DFT results

Task: estimate the r2SCAN+rVV10 result for tricarbonyl(1,3-cyclohexadiene)ruthenium adsorbed on hydroxylated α-Al2O3(0001), with 15.3 bridging OH per nm² (coverage 0.73 per nm², intact).
Answer: net Bader charge on the adsorbate 0.00 e and vacuum level shift on adsorption 0.17 eV

Q: What does r2SCAN + T-matrix and Boltzmann transport give for interstitial N in diamond cubic Si (space group Fd-3m) (charge +1, no free-carrier scattering, 1e20 defects/cm³) (remark: this method missed its lab check on dopants that give free carriers; rough, as an atom is too loosely held to be harmonic)?
A: The mean phonon-defect scattering rate from the force-constant change alone (1 THz) is 0.72 ns⁻¹, the mean phonon-defect scattering rate from the force-constant change alone (1.5 THz) is 7.3 ns⁻¹, the mean phonon-defect scattering rate from the force-constant change alone (2 THz) is 140 ns⁻¹, the mean phonon-defect scattering rate from the force-constant change alone (3 THz) is 42 ns⁻¹, the mean phonon-defect scattering rate from the force-constant change alone (4 THz) is 82 ns⁻¹ and the mean phonon-defect scattering rate from the force-constant change alone (6 THz) is 90 ns⁻¹.

Q: What does r2SCAN ΔSCF on r2SCAN+rVV10 geometries give for an N atom (in C6H18HfN3; bonded to 2 C and Hf) of the adsorbed product of the step Hf(NMe2)4 → Hf(NMe2)3* + NMe2* on bare Rh(111) (coverage 1.01 per nm²) (remark: not checked against measurements; the product may have lower forms; the hole is probably overscreened in this small cell)?
A: The core-level N 1s binding-energy shift (relative to N bonded to 2 C and Hf in gaseous Hf(NMe2)4, after adding the adsorbate-free surface's work function) is 0.16 eV and the final-state (screening) part of the N 1s shift (relative to N bonded to 2 C and Hf in gaseous Hf(NMe2)4, after adding the adsorbate-free surface's work function) is -1.64 eV.

Q: What does r2SCAN+rVV10 give for a 2-atom Au cluster on monolayer h-BN (unreacted with the surface) (remark: this method missed its lab check)?
A: The energy of the heaped or upright form less the flat-lying form is -0.64 eV.

Task: estimate the r2SCAN ΔSCF result for a Ga atom (neighbours O at 1.85, 1.85 and 1.86 Å; H at 1.59 Å; nearest metal Ga at 3.22 Å; 1.59 Å from the defect) at an O vacancy holding one H (charge +1; as H on metal; the missing O was bonded to 2 In, 1 Ga and 1 Zn; nearest metals Ga at 1.9 Å, In at 2.4 Å, In at 2.5 Å, Zn at 2.6 Å and In at 3.4 Å) in a-InGaZnO (In:Ga:Zn = 3:1:1) (remark: not checked against measurements; a learned potential made the glass; without the cell's charged background, about 0.2 eV higher per unit of positive charge).
Answer: core-level Ga 2p binding-energy shift (relative to its element's mean in the defect-free film) 0.01 eV

Q: What does r2SCAN+rVV10 give for polar orthorhombic (Pca21) Hf0.5Zr0.5O2 with Sb on 12.5% of the cation sites and compensating vacancies on 3.12% of the O sites (stress-free, one quasi-random Hf14Zr14Sb4O62 cell) (remark: not checked against measurements)?
A: The lattice constant a is 5.321 Å, the lattice constant b is 5.071 Å and the lattice constant c is 5.094 Å.

Q: What does binary-encounter-Bethe (BEB) theory on Hartree-Fock orbitals with an ωB97M-V threshold give for gaseous RuF6 (name: ruthenium hexafluoride) (remark: not checked against measurements; its ionization threshold is unsure; Hartree-Fock's electronic state may differ from DFT's)?
A: The peak total electron-impact ionization cross section is 8.73 Å² and the electron energy at the peak of the ionization cross section is 131 eV.

Task: estimate the r2SCAN on r2SCAN+rVV10 geometries result for a surface Ru atom (bonded to 9 Ru, and to O of the adsorbate; 1.2 Å below the adsorbate-free surface's top heavy atom) beside intact adsorbed benzaldehyde on O-precovered Ru(0001) (0.25 ML, hcp sites, 2×2) (coverage 0.99 × 10¹⁴ cm⁻²) (remark: a bond of the surface opens).
Answer: Bader charge of Ru (ground state) 0.25 e and Bader charge of Ru (with the core hole, counting its charge) -0.07 e

Task: estimate the PBE0-D3(BJ)/SMD//B3LYP-D4 result for In–As bond scission in InCl2(H2O)-AsH2, a molecular model of InAs, via acidic hydrolysis with H3O⁺ in water (3 additional explicit water molecules, 1 M etchant, hydrolysis) (remark: this method missed its lab check; the metal has fewer neighbors than in many solids, so may react far more easily than its film; the metal may hold too few waters; ωB97M-V's barriers on metals are below measured ones).
Answer: Gibbs energy barrier at 25 °C (largest rise from the reactants or any minimum reached first) 64.3 kJ/mol and log10 of the Eyring rate per bond in s⁻¹ (25 °C, 1 mol/L of etchant) 1.5

Q: What does r²SCAN give for an In atom (bonded to 7 O; 3.95 Å from the defect) at an O vacancy holding one H (charge -1; as H on metal; the missing O was bonded to 3 In; nearest metals In at 1.9 Å, In at 2.2 Å, In at 2.4 Å, In at 2.5 Å and Ga at 3.6 Å) in amorphous In-Ga-Zn oxide (In:Ga:Zn = 5:1:6) (remark: such values missed their lab check, which had only other elements; a learned potential made the glass; it may ionize in a larger cell; metals trap two of the electrons, and in HSE06 such forms are almost never as stable as charge +1; includes a lasting rearrangement of the glass)?
A: The quadrupole coupling C_Q of ¹¹⁵In is -173 MHz and the field-gradient asymmetry η is 0.78.

Task: estimate the HSE06 on r2SCAN+rVV10 geometries result for polar orthorhombic HfO2 (S.G. 29, Pca21), 4.69% O site vacancies, uncompensated (no applied stress, Hf32O61 supercell, polarization reversed uniformly by way of the tetragonal phase) (remark: not checked against measurements).
Answer: switching barrier 72.3 meV per formula unit

Task: estimate the GGA-PBEsol result for antipolar orthorhombic (Pbca) Hf0.5Zr0.5O2 (clamped to the polar phase's (001) plane at +1% biaxial strain, in its own lowest orientation, one quasi-random Hf16Zr16O64 cell) (remark: not checked against measurements).
Answer: energy relative to the polar Pca21 film -16.4 meV per formula unit

Q: What does transition-state theory on optB88-vdW//r2SCAN+rVV10 give for the reaction Si-H* + SiH3Me → Si-SiH2Me* + H2 (SiH3Me = methylsilane) on Si0.5Ge0.5(100)-2×1 surface with one hydrogen atom bonded to each end of every dimer (1.22 nm² supercell, gas pressure 10 Pa) (remark: r2SCAN+rVV10 missed its lab check on sticking probabilities; one random arrangement of the alloy; other bonds change too; with estimated vibrations)?
A: The log10 of the rate constant of the reaction from the adsorbed state in s⁻¹ (250 °C) is -7.9.

Q: What does r²SCAN give for an O atom (bonded to 3 In at 2.12 to 2.18 Å) in amorphous In-Ga-Zn oxide (In:Ga:Zn = 2:1:2) (defect-free, quenched sample 1) (remark: such values missed their lab check; a learned potential made the glass)?
A: The quadrupole coupling C_Q of ¹⁷O is 5.07 MHz and the field-gradient asymmetry η is 0.25.

Task: estimate the RPBE on r2SCAN+rVV10 geometries result for Cr adatom on free-standing graphene with a divacancy having 4 edge C atoms substituted by O (remark: the same calculation in r2SCAN+rVV10 missed its lab check).
Answer: binding energy (at its deepest site, against the free atom, positive if bound) 0.99 eV and energy relative to an adatom on the pristine sheet (at its deepest site) -1.03 eV

Q: What does LAK on r2SCAN geometries give for an O atom (bonded to 1 In, 1 Ga and 1 Zn; 3.00 Å from the defect) at an O vacancy (charge +2; the missing O was bonded to 2 Ga and 2 Zn; nearest metals Zn at 1.8 Å, Zn at 2.5 Å, Ga at 2.5 Å, Ga at 2.6 Å and Zn at 3.5 Å) in low-density a-InGaZnO4 (ρ = 5.24 g/cm³) (remark: such values missed their lab check; a learned potential made the glass; includes a lasting rearrangement of the glass)?
A: The quadrupole coupling C_Q of ¹⁷O is 2.93 MHz.